| compound | symmetry | system | theory | polar optical phonon (POP) fraction of intrinsic electron scattering at 300 K [%] | thermoelectric power from AMSET for 10¹⁹ electrons/cm³ at 300 K [μV/K] |
|---|---|---|---|---|---|
| MgYCBr | P-3m1, No. 164 | temperature: 300, bands: hse06, carriers: electrons, doping: 19 | AMSET (r²SCAN's bands fitted to HSE06's, with spin-orbit coupling) | 90 | -452 |